First-principles data

## SnTiSe4O12 in P-1
DFT (PBEsol) results
mean bond length at the Sn site for 6-fold coordination: 2.067 Å

## ordered ZnSn0.5Si0.5O3 in Cm
DFT (PBE) results
mean bond length at the Sn site for 6-fold coordination: 2.077 Å
mean bond length at the Si site for 6-fold coordination: 1.874 Å

## PbSnBa4O8 in Cmmm
DFT (r2SCAN) results
mean bond length at the Sn site for 6-fold coordination: 2.074 Å

## ordered Sn0.5Si0.5O2 in P2_1/c
DFT (PBE) results
mean bond length at the Sn site for 6-fold coordination: 2.066 Å

## SnTiO4 in P2_1/c
DFT (PBEsol) results
mean bond length at the Sn site for 6-fold coordination: 2.090 Å
mean bond length at the Ti site for 6-fold coordination: 1.985 Å

## Sn2Sb2SeTe4 in Cm
DFT (r2SCAN) results
mean bond length at the Sn site for 6-fold coordination: 3.132 Å

## ordered Al2Sn0.5Si0.5O5 in Amm2
DFT (PBEsol) results
mean bond length at the Sn site for 6-fold coordination: 2.059 Å

## SnHfZn2O6 in Cm
DFT (PBE) results
mean bond length at the Sn site for 6-fold coordination: 2.124 Å
mean bond length at the Hf site for 6-fold coordination: 2.124 Å